Calculated properties

AlCu2Co2 [I4/mmm, no. 139], (001) face, 14.2 Å thick film; HSE06 hybrid DFT; electronic density of states near the Fermi level (within about 0.2 eV) 0.246 states/eV per atom; degree of spin polarisation around E_F -1.99 %; highest spin magnetic moment among all atomic sites 1.685 Bohr magnetons
Ga2Zr2La [I4/mmm, no. 139], (100) face, 8.5 Å thick film; AM05; electronic density of states near the Fermi level (within about 0.2 eV) 1.389 states/eV per atom